crystal	space group	system	theory	remark	result	measured
Y3Sn2SbTe8	C2/m	-	r2SCAN meta-GGA	-	clamped-ion dielectric permittivity ε(∞) 12.07	-
P2O5	P4_12_12, #92	-	r2SCAN meta-GGA	-	net magnetic moment μ 0.00 μB/atom	-
gamma′-Cu3Al	-	-	r2SCAN meta-GGA	-	formation enthalpy -0.20 eV/atom	Cu3Al (phase not stated): formation enthalpy = -16.8 kcal/mol, or -0.182 eV/atom (298 K)
ordered LiGa1.5Al0.5AsTe2	Cm, #8	-	r2SCAN+rVV10	-	calculated density 4.86 g/cm3; energy relative to the most stable decomposition products 112 meV/atom; atomization energy per atom 3.23 eV/atom	-
PdP	P6_3/mmc, #194	-	r2SCAN meta-GGA	-	G 40 GPa; Young's modulus 110 GPa	-
orthorhombic perovskite CaVO3	-	-	r2SCAN+U	without LO-TO splitting	top zone-centre optical mode 775 cm^-1	-
Na4TeBr2	Cmmm	-	r2SCAN meta-GGA	-	formation enthalpy -1.33 eV/atom	-
SiB4O8	C2, #5	-	DD-r2SCANH	-	minimum direct energy gap less the fundamental gap with the dielectric-dependent hybrid DD-r²SCANH 0.56 eV	-
ordered CsBa0.25Sr0.75AsO3	P3, #143	-	Boltzmann equation in the hybrid HSE06	-	ratio of coherences' conductivity κC to total lattice thermal conductivity at 300 K (Boltzmann equation, HSE06) 26.97 %; max/min LTC anisotropy at 300 K (DFT-HSE06 + BTE) 2.41; lowest directional lattice thermal conductivity at 300 K from the Boltzmann transport equation with HSE06 0.43 W/(m·K); average phonon linewidth as a percentage of frequency at 300 K from a BTE calculation at the HSE06 level 5.28 %; HSE06 lattice thermal conductivity κ_lat at 300 K, averaged over x, y and z 0.84 W/(m·K)	-
ThTeS	R3m, #160	-	MPB, on r2SCAN with the gap of HSE06	-	shortest wavelength with anomalous dispersion in a waveguide 759 nm	-
SnB12Cl12	R3, #146	-	HSE06 hybrid DFT	-	theoretical band-gap energy 3.97 eV	-
Ba3Ga3N5	P-1	(21-2) surface	r2SCAN meta-GGA	-	surface energy 0.69 J/m²	-